Calculated properties

crystal; case; theory; remark; shift of the onset of the O K-edge absorption (relative to the same atom without the defect) [eV]; shift of the centroid of the O K-edge absorption (relative to the same atom without the defect) [eV]
amorphous Ga-Zn-O with Ga:Zn = 1:5; "O atom (of a hydroxyl; neighbours Zn at 2.00 Å (which has 4 O), Zn at 2.11 Å (4 O), Zn at 2.14 Å (4 O); H at 0.972 Å; 0.97 Å from the defect) at interstitial H (charge +1; as a hydroxyl; nearest metals Zn at 2.4 Å, Zn at 2.5 Å, Zn at 2.5 Å, Zn at 2.6 Å and Zn at 2.6 Å)"; r²SCAN with half a core hole; "such values missed their lab check; a learned potential made the glass"; 1.98; 1.27